DFT results

LAK on r²SCAN geometries gives an O atom (bonded to 4 Zn at 1.92 to 2.02 Å) in amorphous GaZnO_x (Ga/Zn = 1/5) (quenched, defect-free, sample ID 7) (remark: such values missed their lab check; a learned potential made the glass) a quadrupole coupling C_Q of ¹⁷O of -1.19 MHz. r2SCAN predicts that an O atom (of a hydroxyl; neighbours In at 2.18 Å (which has 5 O), In at 2.18 Å (6 O); H at 0.968 Å; 0.97 Å from the defect) at interstitial H (charge -1; as a hydroxyl; nearest metals In at 2.5 Å, In at 2.6 Å, In at 2.7 Å, Ga at 2.8 Å and Ga at 3.1 Å) in amorphous In-Ga oxide (In:Ga = 2:1) (remark: such values missed their lab check; a learned potential made the glass; metals trap two of the electrons, and in HSE06 such forms are almost never as stable as charge +1; includes a lasting rearrangement of the glass; the sign means little, as η is near 1) has a quadrupole coupling C_Q of ¹⁷O of 6.98 MHz and a field-gradient asymmetry η of 0.84.